{"compound": "Li3CuF7", "space_group": "Cm", "method": "r²SCAN", "conduction-band effective mass [m_0]": 1.60}